Li2MgCl2Br2 (Cmmm); vdW-DF2; bulk modulus K: 25 GPa
NaAu3ZrTe4 (Ima2); PBEsol (remark: doubtful); ΔE relative to the P-43m configuration: 67.84 meV per atom
Ta5Rh (#65), +3% [100] uniaxial strain; r²SCAN; a: 3.375 Å; b lattice parameter: 13.52 Å; lattice parameter c: 4.550 Å; crystal density: 16.11 g/cc; average nearest-neighbour interatomic distance: 2.795 Å; shortest Ta–X distance (X in the first shell): 2.775 Å
α-PbO (P4/nmm), +2% uniaxial strain along [100]; HSE06; m_e*: 0.32 m₀
La2C2As4ClF (#6); N12; calculated E_g: 0.28 eV
HfGaIr2 (Fm-3m), on the lattice of HfMnIr2; HSE03; DOS within ~0.2 eV of E_F: 0.885 states/eV per atom; ⟨v_F⟩: 3.220 10⁵ m/s; elastic stiffness coefficient c11: -50.61 GPa; elastic stiffness coefficient c12: 350.4 GPa; elastic stiffness coefficient c44: 70.22 GPa
Nb2O5 (C2/m), +3% shear strain between [001] and [010]; HSE06+BSE; binding energy of the first direct exciton: 0.666 eV; optical gap (lowest bright exciton): 3.586 eV; refractive index n at 589 nm with electron-hole interaction: 2.209 [lab value: unstrained Nb2O5 (B, C2/c): refractive index = 2.64 (at 632.8 nm)]
ZnMn2SnO6 (#146), ferromagnetic (0001) planes stacked antiferromagnetically; mTASK; magnetic moment per atom: 0.20 μ_B/atom